Simulation summary

tetragonal lead(II) titanate; HSEsol; calculated Eg^dir: 3.92 eV
thio-LISICON Li4GeS4, based on the r2SCAN crystal structure; GLLB-SC; calculated Eg^dir: 4.48 eV [observed: band gap = 4.13 eV (orthorhombic)]